[DFT-PBEsol] MgS, (001)-oriented slab, about 10 Å thick, with Sn for the outermost Mg: ionization potential = 4.28 eV
[DFT-HSE06] ZrTe₂, 2D form (remark: doubtful: the k-points may have missed a band edge, or a crossing of bands): ionization potential = 4.97 eV